Mg3YSc3 (P63/m), (0001) surface plane, 5.2 Å thick film by DFT (LDA) -> work function φ 3.65 eV
CaTaPd6 (P4/mmm), neutral Ta vacancy, 32-atom supercell, elemental reference states by DFT-HSE06 (remark: doubtful: it includes the strain energy of another functional's geometry) -> ΔEf 3.92 eV
HfTi6Sn4 (R-3m), (10-11) surface plane, 14.3 Å thick film by DFT-r2SCAN -> mean nearest-neighbour distance 2.774 Å, film thickness measured between the outermost atomic centers 12.81 Å, minimum interatomic distance 2.704 Å
Al5GaSi6P6 (Cm) by PET-OMat-S (machine-learned potential) -> V/N 20.8 Å3/atom
Fe5Si (P-3m1) by DFT-HSE06 -> theoretical bandgap energy 0.00 eV
GaVO4 (Cmcm), (1 1 0) surface plane, 9.2 Å thick film by HSE03 -> conduction band minimum below the vacuum level 3.35 eV
Ca2SCl2 (R-3m), sheet, 3 layers by TASK -> conduction band minimum below the vacuum level 2.30 eV
HfTi5N4 (P-1), C-for-N substitution (next to 1 Hf and 5 Ti), on 1 of 12 sublattice sites by DFT-PBEsol -> DOS within ~0.4 eV of EF 0.539 states/eV per atom
MgCoO3 (R-3), (0001) surface plane, 18.0 Å thick film by optPBE-vdW (remark: doubtful: it includes the strain energy of another functional's geometry) -> surface energy σ 1.18 J/m²
rocksalt SnTe, (11-20) surface plane, 13.3 Å thick film by DFT-PBEsol -> conduction band minimum below the vacuum level 4.12 eV [experiment: SnTe (Fm-3m): electron affinity 4.2 eV (8e+20 carriers per cm³, from Al-Al2O3-SnTe junction, tunnelling)]
Ir2CuO6 (P42/mnm), F-for-O substitution (site 1 of 2), on 1 of 24 sublattice sites by AM05 -> DOS within ~0.4 eV of EF 0.681 states/eV per atom
Ba3As2S8 (P-3m1) by SG4 (remark: doubtful: it includes the strain energy of another functional's geometry) -> ΔEf -1.05 eV per atom
AuBiTe (P213), (0 0 1) surface plane, 3.4 Å thick film by DFT-PBEsol -> VBM depth below vacuum 4.86 eV
W5Ag (Cmmm), (010) surface, 13.9 Å film by SevenNet-l3i5 (machine-learned potential) -> surface energy σ 5.48 J/m²
CdHgZn2Se4 (Pm), neutral Se vacancy (next to 2 Cd, 1 Hg and 1 Zn), 32-atom supercell, elemental reference states by rev-vdW-DF2 (remark: doubtful: it includes the strain energy of another functional's geometry) -> ΔEf 1.00 eV
Fe5Al3B2 (P4/mbm) by MS-PBEl -> DOS within ~0.4 eV of EF 0.550 states/eV per atom, spin polarization around the Fermi energy -50.52 %, max. atomic spin moment ms 1.383 μB
LaFBrI (R3m), S substituting for I, 1 in 7 by rVV10 -> substitution energy E_sub 2.16 eV
LuPdAl (P-62m), (10-10) surface, 12.4 Å film by DFT-HSE06 (remark: doubtful) -> DOS within ~0.2 eV of EF 0.532 states/eV per atom
Nb2MoSe6 (C2/m), free-standing 2D crystal, 1L by r2SCAN+D3(BJ) -> cleavage energy Ecl 0.46 J/m²
Zr2AgAl (P4/mmm) by DFT-HSE06 -> DOS within ~0.4 eV of EF 0.648 states/eV per atom
RhCoNiAl3 (P4mm), (1 1 0) surface plane, 8.2 Å thick film by DFT-PBEsol -> work function φ 4.88 eV
Ga3NAsSb (Imm2) by DFT (LDA) (remark: doubtful: it includes the strain energy of another functional's geometry) -> ΔEf -0.08 eV per atom
Pd6AgAl2 (Fmmm) by MACE-MPA-0 (machine-learned potential) -> bulk modulus B0 143 GPa
SrLaNiO4 (I4mm), (1 0 0) surface plane, 3.8 Å thick film by HSE12 (remark: doubtful: this k-mesh is coarse for a metal) -> conduction band minimum below the vacuum level 3.83 eV